According to optB88-vdW//rev-vdW-DF2, the reaction Ta(NH)I3* → TaNI3* + H* on N-terminated ε-TaN(10-11) (remark: this method puts whole depositions too far uphill; a pose with a barely broken bond is lower) has a reaction energy E_rxn, non-interacting separate adsorbates of -1.96 eV. At the rev-vdW-DF2 level, the conversion of surface-bound Si2H6 to surface-bound SiH3SiH2 and one H adatom on Ru(0001) with acac preadsorbed at an areal density of 2.5 nm⁻² (1.59 nm² cell, acac: acetylacetonate) (remark: not checked against measurements; an adsorbate has partly split; an adsorbed state may be short-lived; it may split as it lands) shows a reaction energy E_rxn, non-interacting separate adsorbates of 0.02 eV. According to HSE06-D3(BJ)//r²SCAN+rVV10, the reaction PHC(CH3)3* → PH* + H* + CH2C(CH3)2(g) (β-hydride elimination; the group's β H atom goes to a surface Ge atom that is two bonds from its site) at the two atoms of one dimer (Ge-PHC(CH3)3 and Ge-H) on otherwise clean 1 ML Ge/Si(001)-(2×1) (2.36 nm² supercell) (remark: not checked against measurements) has a reaction energy including product desorption of 1.76 eV, a reaction energy with products still adsorbed of 1.21 eV and an energy needed to release the adsorbed product into the gas phase of 0.55 eV. At the rev-vdW-DF2 level, the reaction Al(CH3CH(CH2)CH3)3I* → Al(CH3CH(CH2)CH3)2I* + CH3CH(CH2)CH3* on Al/Cu-terminated θ-CuAl2(101) (remark: this method puts whole depositions too far uphill) shows a reaction energy E_rxn, non-interacting separate adsorbates of -0.56 eV. According to r²SCAN+rVV10//rev-vdW-DF2, the reaction C2H4* → 2 CH2* on Hf/N-terminated HfN(100) (remark: not checked against measurements) has a reaction energy E_rxn, non-interacting separate adsorbates of 0.55 eV. At the r²SCAN+rVV10 level, the etch step (*Cl)2(*PH)GaCl → the surface without it + GaCl3(g) (GaCl3 leaving; once the site has reacted with 3 HCl) on adsorbate-free GaP(110) (1.25 nm² supercell) (remark: not checked against measurements) shows a net reaction energy after product desorption of 1.86 eV. At the PBE0-D3(BJ) on r²SCAN+rVV10 geometries level, the reaction Ge-Ge + H2O → Ge-OH + H-Ge of one molecule with one Ge-Ge bond in GeSe glass (local geometry of one site picked for a low-lying saddle point: 2.65 Å bond from the attacked Ge (bound to 2 Se, 2 Ge) to the leaving Ge (bound to 2 Se, 2 Ge, angles to the bond 99°, 108° and 140°)) (remark: the same calculation in r2SCAN+rVV10 missed its lab check on reaction energies; a learned potential made the glass) shows a reaction energy relative to the gas-phase molecule and the pristine glass (negative = exothermic) of 0.75 eV. At the optB88-vdW//rev-vdW-DF2 level, the reaction CH3N* → CH3* + N* on Sc/Si-terminated ScSi(010) (axes c < a < b) (remark: not checked against measurements) shows a reaction energy E_rxn, non-interacting separate adsorbates of -0.53 eV. According to RPBE//rev-vdW-DF2, dissociation of adsorbed cyclo[C(CH2CH3)(SiI2)CHCHCHCH] into adsorbed cyclo[C(CH2CH3)(SiI)CHCHCHCH] and adsorbed I on the Ni/Si-terminated NiSi(010) slab (axis convention b < a < c) (remark: not checked against measurements; may include a sideways shift of the top layer, which this method favours) has a reaction energy E_rxn, non-interacting separate adsorbates of -0.32 eV. According to rev-vdW-DF2//r²SCAN+rVV10, the reaction Sn-O-H* + SiH3(NiPr2) → Sn-O-SiH3* + HNiPr2 (next cycle's ligand exchange; following O-H* + SnCl4 → O-SnCl3* + HCl and then O-SnCl3* + H2O → O-SnCl2(OH)* + HCl and then O-SnCl2(OH)* + H2O → O-SnCl(OH)2* + HCl and then O-SnCl(OH)2* + H2O → O-Sn(OH)3* + HCl; the grafted Sn is bonded to one O and one OH of the surface) on α-cristobalite SiO2(101) with 4.9 single silanols per nm² (1.63 nm² cell) (remark: not checked against measurements; other bonds change too; the starting surface has a lower form) has an overall reaction energy ΔE (isolated reactants → isolated products) of -1.11 eV, an energy change on going from infinitely separated reactants to surface-bound products, before any desorb of -1.93 eV and an energy change on desorption of the product molecule (adsorbed → gas) of 0.82 eV. According to RPBE//rev-vdW-DF2, the elementary step cyclo[C(CH3)CH2CH2CH2CH]* → cyclo[C(CH3)CH2CH2CHCH]* + H* on D0₂₃-type ZrAl3(110) with Al termination (remark: not checked against measurements) has a reaction energy E_rxn, non-interacting separate adsorbates of 0.04 eV. At the rev-vdW-DF2 level, the step Si2H6* + Br* → SiH3SiH2* + HBr* on Mo(321) with a preadsorbed Br coverage of 6.3 nm⁻² (supercell area of 1.11 nm²) (remark: not checked against measurements; an adsorbed state may be short-lived; it may split as it lands; the layer rearranges into a higher form than its reference, and a lower one may exist) shows a reaction energy E_rxn, non-interacting separate adsorbates of 0.84 eV. At the rev-vdW-DF2//r²SCAN+rVV10 level, the ligand transfer F* + Hacac → acac* + HF, which hands acac to a top Al atom (originally bonded to 3 N and 3 F) on AlN(0001) with F:Al(top) = 3:4 (1.33 nm² supercell) (remark: not checked against measurements; other bonds change too; the polar slab has an unscreened field; the product has a lower form) shows an overall reaction energy, separated reactants to separated products of -1.57 eV and an energy of the desorbed gaseous product relative to its adsorbed state of 1.61 eV. At the optB88-vdW//rev-vdW-DF2 level, the reaction SiCl2CH3* → SiClCH3* + Cl* on Si-terminated HfSi(210) (axes b < c < a) (remark: not checked against measurements) shows a reaction energy E_rxn, non-interacting separate adsorbates of -0.23 eV. According to r²SCAN+rVV10, the etch step COF2(g) → COF (on 1 La and 1 O) + F (on 3 La), with the surface's La-O formed (COF2 breaking its C-F bond) on bare hexagonal La2O3(0001) (1.20 nm² cell) (remark: not checked against measurements) has a product energy minus the sum of the isolated reactant energies of -2.67 eV. At the optB88-vdW//rev-vdW-DF2 level, the surface reaction SiHC(CH3)(NCH3)2_ads → SiC(CH3)(NCH3)2_ads + H_ads on single-crystal Ni(111) (remark: not checked against measurements) shows a reaction energy E_rxn, non-interacting separate adsorbates of -0.10 eV.